Calculated properties

- Sn5CdS6 (space group Pm, #6): r2SCAN+rVV10 a 5.955 Å, unit cell dimension b 3.999 Å, c lattice constant 12.08 Å, ρ 5.253 g/cc, average nearest-neighbor distance 2.618 Å, lattice angle β of the conventional cell 99.27 degrees
- Ru2Co3Si10 (space group R-3m): DFT (PBEsol) a 3.762 Å, c lattice constant 49.12 Å, ρ 5.459 g/cc, average nearest-neighbor distance 2.324 Å
- Ru2CuAl (space group Pmn21), +3% biaxial strain in the (001) plane: DFT (PBEsol) a 4.454 Å, unit cell dimension b 4.690 Å, c lattice constant 5.162 Å, ρ 9.015 g/cc, average nearest-neighbor distance 2.570 Å, distance from copper to the closest atom in its first coordination shell 2.567 Å
- Fe8CN (space group Fm-3m, #225): DFT (PBE) a 7.559 Å, ρ 7.270 g/cc, average nearest-neighbor distance 2.045 Å
- Fe2PbO3 (space group P21/m, #11): PBE+U a 4.053 Å, unit cell dimension b 11.92 Å, c lattice constant 4.297 Å, lattice angle β of the conventional cell 90.10 degrees
- PtCuSn2 (space group P-3m1), +0.8% biaxial strain in the (0001) plane: DFT (PBEsol) a 4.162 Å, c lattice constant 5.176 Å, ρ 10.61 g/cc, average nearest-neighbor distance 2.658 Å, distance from copper to the closest atom in its first coordination shell 2.588 Å, d_max from Cu to its first coordination shell 2.727 Å
- MnLiO2 (space group Fddd, #70): DFT (PBEsol) a 7.895 Å, unit cell dimension b 7.957 Å, c lattice constant 9.174 Å, ρ 4.328 g/cc, average nearest-neighbor distance 1.938 Å, distance from oxygen to the closest atom in its first coordination shell 1.900 Å [lab value: MnLiO2 (orthorhombic, Pmmn): density = 4.2 g/cm³]
- Cu6AlGe (space group Pmm2), -2% biaxial strain in the (100) plane: DFT (PBEsol) a 4.226 Å, unit cell dimension b 5.067 Å, c lattice constant 4.401 Å, ρ 8.474 g/cc, average nearest-neighbor distance 2.520 Å, distance from copper to the closest atom in its first coordination shell 2.513 Å